Simulation summary

Task: estimate the DFT (r2SCAN) result for NaTiVO$_{5}$ (sodium titanium vanadium oxide) (Cc, #9).
Answer: E$_{form}$ -2.81 eV per atom

Task: estimate the hybrid DFT (HSE06) result for HfSe2S (P21/m).
Answer: calculated E$_{g}$ (direct) 1.36 eV